[PW91] dhcp Al, (0001) face, slab thickness = 4.7 Å: theoretical bandgap = 0.00 eV; vs measured: bulk Al (phase not stated): band gap 0 eV (a metal, no gap)
[r2SCAN+rVV10] tetrataenite (NiFe), (1 0 1) face, slab thickness = 12.3 Å: work function φ = 5.01 eV
[r2SCAN+D3(BJ)] trigonal InGa5As6 (#157), neutral indium on the gallium site (In_Ga) (site 2 of 2), relative to the pure elements, supercell of 36 atoms (remark: doubtful: it includes the strain energy of another functional's geometry): formation enthalpy = 0.34 eV
[GGA-PBE] monoclinic CuAl3 (#12), aluminum-site tin (Sn_Al) (next to 9 Al and 3 Cu), 1/27 substitution (remark: doubtful: it includes the strain energy of another functional's geometry): ΔE_sub = 1.14 eV